HfC in P63mc, N(C) (site 2 of 2), 1 of 16 replaced by r²SCAN (remark: doubtful) -> net spin magnetization integrated over the cell 0.002 Bohr magnetons, maximum atom-resolved spin moment 0.000 Bohr magnetons
Ge3SiO8 in C2, Al substituting for Ge (site 2 of 2), 1 in 6 by mBJ -> net spin magnetization integrated over the cell 1 Bohr magnetons, maximum atom-resolved spin moment 0.263 Bohr magnetons
Mo2Se3Te in P-3m1, Sb(Te), 1 of 6 replaced by r2SCAN+rVV10 (remark: doubtful) -> net spin magnetization integrated over the cell 0.375 Bohr magnetons, maximum atom-resolved spin moment 0.071 Bohr magnetons
Mg2TiGeO6 in R3, V(Mg)^0 (site 2 of 2), 40-atom simulation cell by r²SCAN -> net spin magnetization integrated over the cell 2 Bohr magnetons, maximum atom-resolved spin moment 0.352 Bohr magnetons